Computed values

Task: estimate the vdW-DF-C09 result for the (101) surface of Sr2La4Sn3O2 in I4/mmm (9.7 Å film).
Answer: theoretical E_gap 0.00 eV

Task: estimate the r2SCAN+rVV10 result for Al_O (site 2 of 2) in SrNi4O8 in R-3m (1/16 substitution).
Answer: net spin magnetisation per cell 9 μB and max. atomic spin moment ms 1.675 μB

Q: What does HSE06 hybrid DFT give for Zr2CrN3 in Immm (remark: doubtful: it includes the strain energy of another functional's geometry)?
A: The heat of formation is -1.40 eV per atom.

Q: What does mBEEF give for Hf2AsP in R3m (remark: doubtful: it includes the strain energy of another functional's geometry)?
A: The heat of formation is -1.20 eV per atom.

Q: What does r2SCAN meta-GGA give for Sb_P in BaMnP2Se8 in P-3 (1/6 substitution)?
A: The theoretical energy of the lowest unoccupied state relative to the highest occupied state is 0.067 eV.

Q: What does OFR2 give for the (100) surface of YIr2GaSi in P4/nmm (10.2 Å film)?
A: The electron work function is 4.14 eV.

Q: What does r2SCAN+rVV10 give for a sheet of AlOCl in Pca21 (2L)?
A: The average electron effective mass is 0.48 m_0.

Task: estimate the r2SCAN+rVV10 result for MnZn2O3 in Cc.
Answer: theoretical largest energy gap near the Fermi level 0.376 eV and theoretical energy of the lowest unoccupied state relative to the highest occupied state 0.376 eV

Task: estimate the HSE06 hybrid DFT result for rock-salt LaTe in Fm-3m.
Answer: theoretical E_gap 0.00 eV
As measured, it has a band gap of 0 eV (NaCl type, a metal, no gap).

Q: What does HSE06 hybrid DFT give for Fe_V (site 1 of 3) in TiTa2V3C3 in P3m1 (1/12 substitution)?
A: The D(E) averaged from about 0.4 eV below to about 0.4 eV above EF is 0.325 states/eV per atom.

Task: estimate the SevenNet-0 (machine-learned potential) result for Pd3Cu2 in P4/mmm.
Answer: lowest optical phonon frequency at Γ (imaginary shown as negative) 49.49 cm-1

Q: What does HSE06 hybrid DFT give for Nb5C2 in C2/c?
A: The D(E) averaged from about 0.4 eV below to about 0.4 eV above EF is 0.453 states/eV per atom.

Task: estimate the DFT-LDA result for Fe3O4 in I41/amd (remark: doubtful: the cells may be in different spin or electronic states, so their differences needn't come from the stated change).
Answer: D(E) averaged from about 0.4 eV below to about 0.4 eV above EF 1.386 states/eV per atom, spin polarisation of the electronic states near the Fermi level -17.08 % and max. atomic spin moment ms 3.281 μB
In experiments on Fe3O4 (Fd-3m), the ordered moment is 4 μB (powder, for Fe, 298 K, A (tetrahedral) site, room temperature uncertain).

Q: What does rev-vdW-DF2 give for the (001) face of AgCu4 in C2/m (slab thickness = 12.4 Å) (remark: doubtful: it includes the strain energy of another functional's geometry)?
A: The surface energy is 1.81 J m⁻².

Q: What does MACE-MPA-0 (machine-learned potential) give for P_O in RuO3 in P6322 (1/18 substitution)?
A: The ΔE_sub is -3.66 eV.

Task: estimate the r2SCAN meta-GGA result for the (100) face of Cs2NbCl4I2 in I4/mmm (slab thickness = 15.4 Å).
Answer: electron work function 4.34 eV